{"formula": "tetragonal BaTiO3", "case": "Pd interstitial", "xc": "r²SCAN", "remark": "the perfect host is probably unstable at 0 K", "Q_Bader(Pd), q = +4 [e]": 1.04, "Q_Bader(Pd), q = +3 [e]": 0.95, "Q_Bader(Pd), q = +2 [e]": 0.78}